DFT results

With r2SCAN+rVV10, we obtain for Al2RhSe5 (Cmcm, #63) a formation energy of -0.71 eV/atom.
Calculations on Ti2Mo3Al5 (Cmmm) with r2SCAN yield an average volume per atom of 15.4 Å³ per atom.
Calculations on GeS5Sc2 (P63/mmc, #194) with r2SCAN+rVV10 yield a formation energy of -1.38 eV/atom.
With r2SCAN, we obtain for Fe2PdRu (Fm-3m, #225) a shear modulus of elasticity of 70 GPa and a modulus of elasticity in tension of 188 GPa.
With r2SCAN+U+rVV10, we obtain for K2VO(SeO4)2 (Cc) an average volume per atom of 13.7 Å³ per atom.
Calculations on Au3Bi2Cs3 (Cmce, #64) with r2SCAN yield a density of 7.02 g/cm3, a decomposition energy ΔE_d (compound minus competing phases) of -22 meV per atom and an E_coh of 2.58 eV/atom.
Calculations on BiMn2Sn (Pnma, #62) with PBEsol with spin-orbit coupling in second variation yield an anisotropy constant K calculated with the PBEsol functional of 0.27 MJ/m³, a magnetic anisotropy energy per magnetic atom (PBEsol) of 0.077 meV and an orbital magnetic moment of the most magnetic atom (PBEsol) of 0.072 μ_B.
Calculations on RbNaCoMnSe3 (C2/c) with r2SCAN yield an average volume per atom of 27.8 Å³ per atom.
With r2SCAN, we obtain for Tl2WO6 (P2/c) a density of 9.50 g/cm3 and an E_coh of 4.71 eV/atom.
With r2SCAN+U, we obtain for MoNi2O5 (I41/amd, #141) a shear modulus of elasticity of 50 GPa and a modulus of elasticity in tension of 132 GPa.
With r2SCAN, we obtain for As2CoFePd2 (P-4m2, #115) an average volume per atom of 14.2 Å³ per atom.
With r2SCAN+rVV10, we obtain for GaLaMgTe4 (Pnma, #62) an average volume per atom of 34.5 Å³ per atom.
Calculations on AlBiK (C2/c, #15) with r2SCAN yield a calculated bandgap of 0.00 eV.
With r2SCAN+rVV10, we obtain for CuGa3Rh2S8 (C2/m) (no spin) a formation energy of -0.73 eV/atom.
Calculations on Na5Cd2InZr2O10 (C2/m) with HSE06 yield a formation energy of -2.11 eV/atom.
With r2SCAN+rVV10, we obtain for Cu3BO3 (R32) an average volume per atom of 10.1 Å³ per atom.
With r2SCAN, we obtain for the (102) AsNbPV surface (P21/m, #11) an E_surf of 1.53 J m-2.
Calculations on β-MnSe with r2SCAN yield a largest atomic magnetic moment of 4.25 μ_B, a μ_0M_s of 0.00 T and an E(lowest non-FM order) − E(FM) of -137 meV per magnetic atom.
Calculations on Mg3O5V2 (C2/m, #12) with r2SCAN+U yield an average volume per atom of 9.6 Å³ per atom.
Calculations on VSiO3 (Cmcm) with r2SCAN+U yield a density of 4.37 g/cm3 and a decomposition energy ΔE_d (compound minus competing phases) of 314 meV per atom.
Calculations on the (110) Ba3O15ReTa4 surface (P4/mbm, #127) with r2SCAN yield a work function Φ of 1.88 eV.
Calculations on Mn2MoO6Ta (R3, #146) (start: HSE06) with spin-polarised G₀W₀@HSE06 (with r2SCAN+U's spin-orbit coupling added) yield a HSE06+G0W0 band gap with spin-orbit coupling of 3.41 eV, a conduction-band-edge exchange splitting ΔE_ex (G₀W₀/HSE06 + SOC) of 0.42 eV and an E(lowest empty d) − E_CBM (G₀W₀/HSE06 + SOC) of 0.00 eV.
Calculations on the (11-20) N2WZn surface (R3m, #160) with r2SCAN yield an E_vac − E_VBM of 4.19 eV.
Calculations on the (10-12) KLiMg2Sb2 surface (P-3m1, #164) with r2SCAN yield an E_surf of 0.43 J m-2.
With r2SCAN, we obtain for Ca3MnN3 (P63/m) a density of 3.25 g/cm3, a decomposition energy ΔE_d (compound minus competing phases) of 24 meV per atom and an E_coh of 4.43 eV/atom.
With r2SCAN, we obtain for Ba2Ge2Sr (C2/c, #15) a formation energy of -0.62 eV/atom.
Calculations on CuNiSi2 (Cmcm, #63) with r2SCAN yield a density of 5.89 g/cm3, a decomposition energy ΔE_d (compound minus competing phases) of 15 meV per atom, an E_coh of 4.74 eV/atom and a total density of states (TDOS) at E_F of 0.24 per eV per atom.
Calculations on MoO5Zr (C2221, #20) with r2SCAN+rVV10 yield a formation energy of -2.75 eV/atom.
Calculations on Cl2F4O3 (Pnma, #62) with HSE06 yield a calculated bandgap of 5.02 eV.
With r2SCAN+rVV10, we obtain for BiLaO6Sb (P21/c, #14) a formation energy of -2.14 eV/atom.
Calculations on Al2MgN4Zr (R-3m, #166) with r2SCAN yield a shear modulus of elasticity of 111 GPa and a modulus of elasticity in tension of 278 GPa.
With r2SCAN, we obtain for B6PtZr4 (P-6m2, #187) a formation energy of -0.98 eV/atom.